CdBe4S3Se2 (space group No. 160) by r²SCAN+rVV10 => electron band mass 0.54 mₑ
ordered In0.5Ga0.25Al0.25As (space group No. 25) by PBE => electron band mass 0.03 mₑ
AlInO3 (space group R-3) by mBJ => electron band mass 0.37 mₑ
YPb2TaO6 (space group No. 38), +4.5% uniaxial deformation along [010] by PBEsol => electron band mass 0.46 mₑ
ordered MoS0.25Se1.75 (space group No. 156) by LDA => electron band mass 0.58 mₑ
Cu2TiP2Cl2 (space group No. 42) by r²SCAN+rVV10 (remark: doubtful: the gap is so narrow that the bands may be inverted) => electron band mass 1.57 mₑ
GeCrTe3, free-standing 2D crystal, in-plane εxx = εyy = +1.2% by LDA => electron band mass 0.71 mₑ
ordered WS1.75Se0.25 (space group No. 156), sheared by +1.8% between the [1-100] and [0001] axes by PBE+D3(BJ) (remark: doubtful) => electron band mass 0.54 mₑ
ordered K0.5Li0.5NbO3 (space group No. 5), (001) in-plane biaxial strain of +2.4% by r2SCAN (remark: doubtful) => electron band mass 2.79 mₑ
Ba4CaO5 (space group I4/mmm), +0.8% biaxial strain in the (100) plane by PBE => electron band mass 0.52 mₑ
ordered Cd0.2Zn0.8S (space group No. 119), keeping the CdZn4Se5 lattice by r2SCAN => electron band mass 0.16 mₑ
ordered Ge0.5Si0.5O2 (space group No. 9), (100) in-plane biaxial strain of +2% by PBEsol => electron band mass 0.54 mₑ
ScInO3 (space group No. 161) by PBE (remark: doubtful) => electron band mass 0.40 mₑ
GeBiSbTe4, free-standing 2D crystal by WC => electron band mass 0.09 mₑ
Na2TaAsO6 (space group No. 148) by LDA => electron band mass 0.45 mₑ
CsLaSn2O6 (space group No. 121) by PBE => electron band mass 0.26 mₑ
ScBN2 (space group Pna21) by PBEsol => electron band mass 0.93 mₑ
ordered Cd0.5Zn0.5S0.5Se0.5 (space group No. 156) by r²SCAN+D3(BJ) => electron band mass 0.14 mₑ
HfTi3O8 (space group C222), +0.75% uniaxial strain along [100] by SCAN => electron band mass 0.72 mₑ
Cd3MnTe4 (space group No. 25) by PBE => electron band mass 0.13 mₑ
InGa2AlO6 (space group R3) by PBEsol+D3(BJ) => electron band mass 0.24 mₑ
HfGe5N8 (space group No. 82) by r2SCAN => electron band mass 0.23 mₑ
Al2CTe (space group No. 160) by PBE (remark: doubtful: the gap is so narrow that the bands may be inverted) => electron band mass 0.29 mₑ
chalcopyrite CuGaS2 by PBE => electron band mass 0.12 mₑ [measured: electron mass 0.13 m_e (phase-shift-difference)]
ordered ZnS0.5Se0.5 (space group No. 8), sheared by +1.8% between the [001] and [010] axes by LDA (remark: doubtful: the differences between the cells may be largely numerical noise or rounding) => electron band mass 0.13 mₑ
Ga2AlN3 (space group Cmc21) by GLLB-SC => electron band mass 0.25 mₑ
Cd3SSe2 (space group No. 146), (0001) in-plane biaxial strain of +3% by GLLB-SC => electron band mass 0.12 mₑ
ordered W0.75Mo0.25O3 (space group No. 107) by PW91 (remark: doubtful: the gap is so narrow that the bands may be inverted) => electron band mass 0.22 mₑ
spinel CdAl2O4 (space group Fd-3m) by r2SCAN => electron band mass 0.33 mₑ
ordered ZrGe0.5Si0.5O4 (space group No. 12) by LDA => electron band mass 0.45 mₑ
ZnGa2S4 (space group No. 82), keeping the ZnGa2Se4 lattice by PBEsol => electron band mass 0.20 mₑ
Na2TiMoO6 (space group No. 146), (0001) in-plane biaxial strain of -1.5% by rev-vdW-DF2 => electron band mass 1.21 mₑ